{"formula": "SnGe6Si", "sg": "I-4", "case": "lead substituting for germanium (Pb_Ge) (site 2 of 3), 1/24 substitution", "xc": "vdW-DF2", "remark": "doubtful: it includes the strain energy of another functional's geometry", "substitution energy [eV]": 0.81}
{"formula": "nickel boride (Ni7B3)", "sg": "P6_3mc", "xc": "PBEsol", "density of states within about 0.4 eV of the Fermi level [states/eV per atom]": 0.596}
{"formula": "La3Al2I2", "sg": "P-1", "xc": "OFR2", "density of states within about 0.4 eV of the Fermi level [states/eV per atom]": 0.665}
{"formula": "Ba8Pt2Pd3 intermetallic", "sg": "C2/m", "case": "neutral platinum antisite on the palladium site (Pt_Pd) (site 2 of 2), 26-atom supercell, referenced to the pure elements", "xc": "optB88-vdW", "remark": "doubtful: it includes the strain energy of another functional's geometry", "defect formation energy [eV]": -0.70}
{"formula": "(11-20) NiSiP2 surface", "sg": "P3m1", "case": "3.4 Å slab", "xc": "r²SCAN", "mean distance to the nearest neighbour [Å]": 2.132, "distance between the film's outermost nuclei [Å]": 2.127, "shortest distance between two atoms [Å]": 2.105}
{"formula": "calcium cadmium antimonide (Ca2CdSb2)", "sg": "Pnma", "xc": "HISS+SOC", "calculated smallest direct gap [eV]": 0.719}
{"formula": "AgCu3 intermetallic", "sg": "P4/nmm", "case": "(0 0 1) surface, 13.7 Å slab", "xc": "r²SCAN", "surface energy [J/m2]": 0.96}
{"formula": "Cs2PbSn2Te4", "sg": "C2/m", "case": "(010) surface, 4.4 Å film", "xc": "HSE03", "ionization energy [eV]": 4.75}